CrAu8Ag2 (space group P-1), (100) surface, slab thickness = 9.8 Å by HSE06 (remark: not the ground state; doubtful: it includes the strain energy of another functional's geometry) → surface energy 1.01 J/m²
Ca2Mg4Zn (space group R-3m), (0001) surface, slab thickness = 7.4 Å by PBEsol+D3(BJ) (remark: doubtful) → density of states within about 0.2 eV of the Fermi level 0.564 states/eV per atom
L12 PdCu3 (space group Pm-3m) by optB86b-vdW → density of states within about 0.4 eV of the Fermi level 0.388 states/eV per atom
BaSnBi2 (space group Cmcm), (001) surface, slab thickness = 9.0 Å by r2SCAN → surface energy 0.28 J/m²
Sr2Ga3 (space group Cmcm), (001) surface, slab thickness = 6.5 Å by r2SCAN → surface energy 0.86 J/m²
Ba4SrCaO6 (space group C2/m) by MACE-MPA-0 (machine-learned potential) → shear modulus (Hill average) 40.07 GPa, Young's modulus (Hill average) 101.0 GPa, highest zone-centre vibration of the computed cell 379.5 cm⁻¹, Poisson's ratio (Hill average) 0.261, longitudinal speed of sound in a polycrystal 4.787 km/s, transverse speed of sound in a polycrystal 2.723 km/s
Ca4N2ClI (space group R-3m), (11-20) surface, slab thickness = 7.4 Å by LDA → electron affinity 1.62 eV
MoPt2Ag (space group P4/mmm), (110) surface, slab thickness = 3.9 Å by PBEsol → surface energy 2.29 J/m²
Zr2RuPt3Si4 (space group P-4m2) by r2SCAN+SOC → density of states within about 0.4 eV of the Fermi level 0.323 states/eV per atom
SnGeSTe (space group Pm) by HSE06 → calculated smallest direct gap 1.070 eV, hole mass (harmonic mean over directions) 0.253 m_e
Ti2Ag (space group I4/mmm), Cd substituting for Ti, 1 in 18 by LDA → density of states within about 0.4 eV of the Fermi level 0.827 states/eV per atom
Zr2V3Ir (space group R-3m), Ir-site Pt (Pt_Ir), Pt doping level: 12.5% by r2SCAN → lattice constant a 5.177 Å, lattice constant c 12.81 Å, mean distance from the doped site to its 6 nearest neighbours 2.632 Å, change in volume per atom 0.108 %
HfTiMoSi6 (space group P2), W substituting for Hf, 1 in 4 by rev-vdW-DF2 → density of states within about 0.4 eV of the Fermi level 0.296 states/eV per atom
VSnO2 (space group R-3m) by PBEsol → density of states within about 0.4 eV of the Fermi level 0.701 states/eV per atom, spin polarisation near the Fermi level 83.69 %, largest spin moment on one atom 1.529 μB
HfRhNiZn (space group I-4m2), (100) surface, slab thickness = 10.1 Å by HSE06 → calculated band gap 0.00 eV
Ni3Ga2Al (space group P-3m1), (10-10) surface, slab thickness = 10.5 Å by PBEsol → density of states within about 0.2 eV of the Fermi level 0.518 states/eV per atom
RuPt2Al4 (space group R-3m), (11-20) surface, slab thickness = 10.5 Å by HSE12s+SOC (remark: doubtful: it includes the strain energy of another functional's geometry) → surface energy 1.93 J/m²
Zn6S3Se2Te (space group Cm), Cl substituting for S (site 2 of 3), 1 in 9 by OFR2 (remark: doubtful: it includes the strain energy of another functional's geometry) → substitution energy 1.64 eV
AgAuPdSn (space group F-43m) by PBEsol → volume 17.3 Å³ per atom
cubic InN, In-site Ni (NiIn), Ni doping level: 12.5% by PBEsol+DMFT → largest lasting moment of a d shell in the paramagnet 2.636 μB, largest instantaneous moment of a d shell 2.699 μB
Na3Ba3PBi2 (space group P-62m), (10-10) surface, slab thickness = 7.2 Å by HSE06 → mean distance to the nearest neighbour 3.256 Å, distance between the film's outermost nuclei 5.649 Å, shortest distance between two atoms 3.138 Å
NiCu (space group C2/m), (001) surface, slab thickness = 4.2 Å by PBEsol → density of states within about 0.2 eV of the Fermi level 1.344 states/eV per atom, largest spin moment on one atom 0.370 μB
K3OBr (space group P4/mbm), (100) surface, slab thickness = 7.3 Å by mBEEF (remark: doubtful: it includes the strain energy of another functional's geometry) → surface energy 0.28 J/m²
ZrTi3N4 (space group I4/mmm), (100) surface, 4.3 Å film by EV93 (remark: doubtful) → density of states within about 0.2 eV of the Fermi level 0.549 states/eV per atom